DFT results

DFT (r2SCAN) run on tetragonal Hf2NbCN2 [I4mm] finished: formation energy = -1.44 eV/atom
DFT (r2SCAN) run on orthorhombic ordered Mo0.25W0.75N [Amm2] finished: formation energy = -0.24 eV/atom
WC run on hexagonal VRu3 [P63/mmc] (remark: doubtful: it includes the strain energy of another functional's geometry) finished: formation energy = -0.11 eV/atom
PET-OMat-S (machine-learned potential) run on InSi3C3N [Pm] finished: formation energy = -0.16 eV/atom
r2SCAN+D3(BJ) run on rhombohedral Au3NbSeTe3 [R3m] finished: formation energy = -0.27 eV/atom
r2SCAN+D3(BJ) run on trigonal Bi4Sb2S3 [P-3m1] finished: formation energy = -0.19 eV/atom
OFR2 run on ZrAgGa [I4mm] finished: formation energy = -0.27 eV/atom
MS-PBEl run on Mg3ZrAu4 [Im-3m] (remark: doubtful: it includes the strain energy of another functional's geometry) finished: formation energy = -0.62 eV/atom
SevenNet-0 (machine-learned potential) run on rhombohedral Ba8NiPt3 [R-3m] finished: formation energy = -0.56 eV/atom
DFT-PBEsol run on cubic Tl3NbS4 [I-43m] finished: formation energy = -0.63 eV/atom
r2SCAN+D3(BJ) run on monoclinic ordered K0.5Na1.5HOCl [Pm] (remark: doubtful: it includes the strain energy of another functional's geometry) finished: formation energy = -1.74 eV/atom
r2SCAN+D3(BJ) run on trigonal scandium(III) sulfide [P-3m1] finished: formation energy = -2.20 eV/atom; vs lab value: Sc2S3 (Fddd): formation enthalpy -1171.5 kJ/mol, or -2.4284 eV/atom (298 K)
r2SCAN+rVV10 run on orthorhombic Zr2RuSi2 [Immm] finished: formation energy = -0.97 eV/atom
hybrid DFT (HSE06) run on monoclinic Sr2AgAuBi2 [Cm] (remark: doubtful: it includes the strain energy of another functional's geometry) finished: formation energy = -0.77 eV/atom
hybrid DFT (HSE06) run on tetragonal Na2NiSnTe4 [I-4] finished: formation energy = -0.52 eV/atom
DFT (r2SCAN) run on orthorhombic La3SbAs2 [Immm] finished: formation energy = -1.72 eV/atom
PET-OMAD-S (machine-learned potential) run on Y2CuAl [P4/mmm] finished: formation energy = -0.33 eV/atom
DFT-PBEsol run on tetragonal Ca4AuCu [I422] finished: formation energy = -0.30 eV/atom
DFT (r2SCAN) run on orthorhombic Zr3B4 [Immm] finished: formation energy = -0.88 eV/atom
hybrid DFT (HSE06) run on AlHf2Ti [P4/mmm] finished: formation energy = -0.15 eV/atom
vdW-DF-cx run on tetragonal MgGa2PbN4 [I-42m] (remark: doubtful: it includes the strain energy of another functional's geometry) finished: formation energy = -0.39 eV/atom
DFT (r2SCAN) run on tetragonal Ti3Mo2Ni [P4/mmm] finished: formation energy = -0.18 eV/atom
rev-vdW-DF2 run on monoclinic GeSeTe [C2/m] finished: formation energy = -0.12 eV/atom
DFT (r2SCAN) run on ScTi [P-6m2], 1 + 1 superlattice finished: formation energy = 0.11 eV/atom